detailed balance with unit sticking on r2SCAN+rVV10//rev-vdW-DF2 run on cyclo[C(CHCH2)CHCHCHCHCH]* on Mo(110) (remark: the same calculation in rev-vdW-DF2 missed its lab check on binding energies) finished: log10 of the thermal desorption rate constant k_des in s⁻¹ at 200 °C = -28.6, log10 of the thermal desorption rate constant k_des in s⁻¹ at 300 °C = -20.2, log10 of the thermal desorption rate constant k_des in s⁻¹ at 400 °C = -14.3
detailed balance with unit sticking on rev-vdW-DF2 run on AlH3(N(CH3)3) adsorbed at the Al/Sc-terminated (111) face of Al3Sc (remark: this method missed its lab check on binding energies; some starts fell apart, so it may be short-lived) finished: log10 of the thermal desorption rate constant k_des in s⁻¹ at 200 °C = 1.8, log10 of the thermal desorption rate constant k_des in s⁻¹ at 300 °C = 4.4, log10 of the thermal desorption rate constant k_des in s⁻¹ at 400 °C = 6.2
detailed balance with unit sticking on optB88-vdW//rev-vdW-DF2 run on Cu(P(CH3)3)(acac) adsorbed on Cu(111), acac: acetylacetonate (remark: the same calculation in rev-vdW-DF2 missed its lab check on binding energies) finished: log10 of the thermal desorption rate constant k_des in s⁻¹ at 200 °C = -2.7, log10 of the thermal desorption rate constant k_des in s⁻¹ at 300 °C = 0.9, log10 of the thermal desorption rate constant k_des in s⁻¹ at 400 °C = 3.4
detailed balance with unit sticking on r2SCAN+rVV10//rev-vdW-DF2 run on Al(C2H5)3 adsorbed on Al-terminated RuAl(100) (remark: the same calculation in rev-vdW-DF2 missed its lab check on binding energies) finished: log10 of the thermal desorption rate constant k_des in s⁻¹ at 200 °C = -0.1, log10 of the thermal desorption rate constant k_des in s⁻¹ at 300 °C = 3.2, log10 of the thermal desorption rate constant k_des in s⁻¹ at 400 °C = 5.6
detailed balance with unit sticking on rev-vdW-DF2 run on adsorbed Rh(CH2CHCH2)3 on the Si-terminated (011) surface of MnP-type RhSi (axis convention b < a < c) (remark: this method missed its lab check on binding energies) finished: log10 of the thermal desorption rate constant k_des in s⁻¹ at 200 °C = 4.7, log10 of the thermal desorption rate constant k_des in s⁻¹ at 300 °C = 7.0, log10 of the thermal desorption rate constant k_des in s⁻¹ at 400 °C = 8.6
detailed balance with unit sticking on r2SCAN+rVV10//rev-vdW-DF2 run on AlH2(iPr-amd) adsorbed on Al-terminated θ-CuAl2(001), iPr-amd: N,N'-diisopropylacetamidinate (remark: the same calculation in rev-vdW-DF2 missed its lab check on binding energies) finished: log10 of the thermal desorption rate constant k_des in s⁻¹ at 200 °C = -1.7, log10 of the thermal desorption rate constant k_des in s⁻¹ at 300 °C = 2.4, log10 of the thermal desorption rate constant k_des in s⁻¹ at 400 °C = 5.2
detailed balance with unit sticking on r2SCAN+rVV10//rev-vdW-DF2 run on adsorbed SiCl2 on Si-terminated NbSi2(10-12) (remark: the same calculation in rev-vdW-DF2 missed its lab check on binding energies) finished: log10 of the thermal desorption rate constant k_des in s⁻¹ at 200 °C = -7.4, log10 of the thermal desorption rate constant k_des in s⁻¹ at 300 °C = -3.3, log10 of the thermal desorption rate constant k_des in s⁻¹ at 400 °C = -0.4
detailed balance with unit sticking on RPBE//rev-vdW-DF2 run on PH3/RhAl(110) with mixed Al/Rh termination (remark: the same calculation in rev-vdW-DF2 missed its lab check on binding energies) finished: log10 of the thermal desorption rate constant k_des in s⁻¹ at 200 °C = 5.0, log10 of the thermal desorption rate constant k_des in s⁻¹ at 300 °C = 6.8, log10 of the thermal desorption rate constant k_des in s⁻¹ at 400 °C = 8.0
detailed balance with unit sticking on r2SCAN+rVV10//rev-vdW-DF2 run on adsorbed C2H2 on Si-terminated Mo5Si3(110) (remark: the same calculation in rev-vdW-DF2 missed its lab check on binding energies) finished: log10 of the thermal desorption rate constant k_des in s⁻¹ at 200 °C = -13.3, log10 of the thermal desorption rate constant k_des in s⁻¹ at 300 °C = -7.9, log10 of the thermal desorption rate constant k_des in s⁻¹ at 400 °C = -4.2
detailed balance with unit sticking on optB88-vdW//rev-vdW-DF2 run on Ru(C2H5)Cp(CO)2 adsorbed on Ru(10-15) (remark: the same calculation in rev-vdW-DF2 missed its lab check on binding energies) finished: log10 of the thermal desorption rate constant k_des in s⁻¹ at 200 °C = -16.5, log10 of the thermal desorption rate constant k_des in s⁻¹ at 300 °C = -10.2, log10 of the thermal desorption rate constant k_des in s⁻¹ at 400 °C = -5.8
detailed balance with unit sticking on r2SCAN+rVV10//rev-vdW-DF2 run on cyclo[C(CH2CH3)(SiH3)CHCHCHCH] adsorbed on Ru/Si-terminated CsCl-type RuSi(110) (remark: the same calculation in rev-vdW-DF2 missed its lab check on binding energies) finished: log10 of the thermal desorption rate constant k_des in s⁻¹ at 200 °C = -9.0, log10 of the thermal desorption rate constant k_des in s⁻¹ at 300 °C = -3.9, log10 of the thermal desorption rate constant k_des in s⁻¹ at 400 °C = -0.4
detailed balance with unit sticking on r2SCAN+rVV10//rev-vdW-DF2 run on C2H6 adsorbed on Si-terminated IrSi(011) (axes b < a < c) (remark: the same calculation in rev-vdW-DF2 missed its lab check on binding energies) finished: log10 of the thermal desorption rate constant k_des in s⁻¹ at 200 °C = 11.1, log10 of the thermal desorption rate constant k_des in s⁻¹ at 300 °C = 11.5, log10 of the thermal desorption rate constant k_des in s⁻¹ at 400 °C = 11.7
detailed balance with unit sticking on r2SCAN+rVV10//rev-vdW-DF2 run on Hacac(ads) on Ir(111), Hacac: acetylacetone (enol) (remark: the same calculation in rev-vdW-DF2 missed its lab check on binding energies) finished: log10 of the thermal desorption rate constant k_des in s⁻¹ at 200 °C = -1.3, log10 of the thermal desorption rate constant k_des in s⁻¹ at 300 °C = 2.2, log10 of the thermal desorption rate constant k_des in s⁻¹ at 400 °C = 4.7
detailed balance with unit sticking on RPBE//rev-vdW-DF2 run on H2O on Ni-terminated δ-Ni2Si(100), axes b < a < c (remark: the same calculation in rev-vdW-DF2 missed its lab check on binding energies) finished: log10 of the thermal desorption rate constant k_des in s⁻¹ at 200 °C = 12.0, log10 of the thermal desorption rate constant k_des in s⁻¹ at 300 °C = 12.4, log10 of the thermal desorption rate constant k_des in s⁻¹ at 400 °C = 12.7
detailed balance with unit sticking on r2SCAN+rVV10//rev-vdW-DF2 run on HBr adsorbed on Si-terminated tetragonal MoSi2(112) (remark: the same calculation in rev-vdW-DF2 missed its lab check on binding energies) finished: log10 of the thermal desorption rate constant k_des in s⁻¹ at 200 °C = 11.3, log10 of the thermal desorption rate constant k_des in s⁻¹ at 300 °C = 11.7, log10 of the thermal desorption rate constant k_des in s⁻¹ at 400 °C = 12.0
detailed balance with unit sticking on optB88-vdW//rev-vdW-DF2 run on SiH3OC(CH3)(CHC(CH3)(O)) adsorbed at the Co/Si-terminated (100) face of CoSi (remark: the same calculation in rev-vdW-DF2 missed its lab check on binding energies; a lower, chelated state may have been missed) finished: log10 of the thermal desorption rate constant k_des in s⁻¹ at 200 °C = -10.1, log10 of the thermal desorption rate constant k_des in s⁻¹ at 300 °C = -4.9, log10 of the thermal desorption rate constant k_des in s⁻¹ at 400 °C = -1.2
detailed balance with unit sticking on rev-vdW-DF2 run on CH2CCH2 adsorbed on the Co(0001) surface (remark: this method missed its lab check on binding energies; the program warned about an electronic state) finished: log10 of the thermal desorption rate constant k_des in s⁻¹ at 200 °C = -1.7, log10 of the thermal desorption rate constant k_des in s⁻¹ at 300 °C = 1.6, log10 of the thermal desorption rate constant k_des in s⁻¹ at 400 °C = 3.9
detailed balance with unit sticking on RPBE//rev-vdW-DF2 run on CH2C(OH)CHCO adsorbed on the Ni(111) surface (remark: the same calculation in rev-vdW-DF2 missed its lab check on binding energies) finished: log10 of the thermal desorption rate constant k_des in s⁻¹ at 200 °C = 11.3, log10 of the thermal desorption rate constant k_des in s⁻¹ at 300 °C = 12.7, log10 of the thermal desorption rate constant k_des in s⁻¹ at 400 °C = 13.6
detailed balance with unit sticking on rev-vdW-DF2 run on CH2CHCHO adsorbed on the Rh(111) surface (remark: this method missed its lab check on binding energies) finished: log10 of the thermal desorption rate constant k_des in s⁻¹ at 200 °C = -3.4, log10 of the thermal desorption rate constant k_des in s⁻¹ at 300 °C = 0.5, log10 of the thermal desorption rate constant k_des in s⁻¹ at 400 °C = 3.1
detailed balance with unit sticking on optB88-vdW//rev-vdW-DF2 run on AlF3 adsorbed on W(110) (remark: the same calculation in rev-vdW-DF2 missed its lab check on binding energies) finished: log10 of the thermal desorption rate constant k_des in s⁻¹ at 200 °C = -4.1, log10 of the thermal desorption rate constant k_des in s⁻¹ at 300 °C = -0.5, log10 of the thermal desorption rate constant k_des in s⁻¹ at 400 °C = 1.9
detailed balance with unit sticking on optB88-vdW//rev-vdW-DF2 run on AlI adsorbate on γ-phase TiAl(110) with Al termination (remark: the same calculation in rev-vdW-DF2 missed its lab check on binding energies) finished: log10 of the thermal desorption rate constant k_des in s⁻¹ at 200 °C = -8.6, log10 of the thermal desorption rate constant k_des in s⁻¹ at 300 °C = -4.3, log10 of the thermal desorption rate constant k_des in s⁻¹ at 400 °C = -1.3
detailed balance with unit sticking on optB88-vdW//rev-vdW-DF2 run on HMe-amd adsorbed on Sc/Si-terminated ScSi(010) (axes c < a < b), HMe-amd: N,N'-dimethylacetamidine (remark: the same calculation in rev-vdW-DF2 missed its lab check on binding energies; the program warned about an electronic state) finished: log10 of the thermal desorption rate constant k_des in s⁻¹ at 200 °C = -0.5, log10 of the thermal desorption rate constant k_des in s⁻¹ at 300 °C = 2.8, log10 of the thermal desorption rate constant k_des in s⁻¹ at 400 °C = 5.1
detailed balance with unit sticking on optB88-vdW//rev-vdW-DF2 run on adsorbed CH2CHNCH2 on Si-terminated NiSi2(111) (remark: the same calculation in rev-vdW-DF2 missed its lab check on binding energies) finished: log10 of the thermal desorption rate constant k_des in s⁻¹ at 200 °C = -1.6, log10 of the thermal desorption rate constant k_des in s⁻¹ at 300 °C = 1.9, log10 of the thermal desorption rate constant k_des in s⁻¹ at 400 °C = 4.3
detailed balance with unit sticking on optB88-vdW//rev-vdW-DF2 run on Ni(acac)2 adsorbed on Ni/Si-terminated NiSi(111), acac: acetylacetonate (remark: the same calculation in rev-vdW-DF2 missed its lab check on binding energies; an adsorbed state has a lower form, perhaps behind a barrier) finished: log10 of the thermal desorption rate constant k_des in s⁻¹ at 200 °C = -8.0, log10 of the thermal desorption rate constant k_des in s⁻¹ at 300 °C = -3.1, log10 of the thermal desorption rate constant k_des in s⁻¹ at 400 °C = 0.3
detailed balance with unit sticking on optB88-vdW//rev-vdW-DF2 run on SiCl2 adsorbed on Si-terminated C49-TiSi2(021) (axes a < c < b) (remark: the same calculation in rev-vdW-DF2 missed its lab check on binding energies) finished: log10 of the thermal desorption rate constant k_des in s⁻¹ at 200 °C = -4.3, log10 of the thermal desorption rate constant k_des in s⁻¹ at 300 °C = -0.7, log10 of the thermal desorption rate constant k_des in s⁻¹ at 400 °C = 1.9
detailed balance with unit sticking on RPBE//rev-vdW-DF2 run on Al(N(CH3)2)Cl2 adsorbate on CoAl(110) with mixed Al/Co termination (remark: the same calculation in rev-vdW-DF2 missed its lab check on binding energies; some starts fell apart, so it may be short-lived) finished: log10 of the thermal desorption rate constant k_des in s⁻¹ at 200 °C = 9.0, log10 of the thermal desorption rate constant k_des in s⁻¹ at 300 °C = 10.5, log10 of the thermal desorption rate constant k_des in s⁻¹ at 400 °C = 11.6
detailed balance with unit sticking on r2SCAN+rVV10//rev-vdW-DF2 run on surface-bound PtF2 on PtSi (011) in the b < a < c axis setting, Si-terminated (remark: the same calculation in rev-vdW-DF2 missed its lab check on binding energies; some starts fell apart, so it may be short-lived) finished: log10 of the thermal desorption rate constant k_des in s⁻¹ at 200 °C = -22.2, log10 of the thermal desorption rate constant k_des in s⁻¹ at 300 °C = -15.6, log10 of the thermal desorption rate constant k_des in s⁻¹ at 400 °C = -11.0
detailed balance with unit sticking on rev-vdW-DF2 run on HMe-amd adsorbed on Si-terminated CoSi2(111), HMe-amd: N,N'-dimethylacetamidine (remark: this method missed its lab check on binding energies) finished: log10 of the thermal desorption rate constant k_des in s⁻¹ at 200 °C = 2.6, log10 of the thermal desorption rate constant k_des in s⁻¹ at 300 °C = 5.2, log10 of the thermal desorption rate constant k_des in s⁻¹ at 400 °C = 7.0
detailed balance with unit sticking on optB88-vdW//rev-vdW-DF2 run on SiH3Br adsorbed on Si-terminated Mo3Si(110) (remark: the same calculation in rev-vdW-DF2 missed its lab check on binding energies; some starts fell apart, so it may be short-lived) finished: log10 of the thermal desorption rate constant k_des in s⁻¹ at 200 °C = 1.4, log10 of the thermal desorption rate constant k_des in s⁻¹ at 300 °C = 4.0, log10 of the thermal desorption rate constant k_des in s⁻¹ at 400 °C = 5.9
detailed balance with unit sticking on r2SCAN+rVV10//rev-vdW-DF2 run on surface-bound Cl atom on Al-terminated Al3Ta(110) (remark: the same calculation in rev-vdW-DF2 missed its lab check on binding energies) finished: log10 of the thermal desorption rate constant k_des in s⁻¹ at 200 °C = -27.2, log10 of the thermal desorption rate constant k_des in s⁻¹ at 300 °C = -20.0, log10 of the thermal desorption rate constant k_des in s⁻¹ at 400 °C = -15.0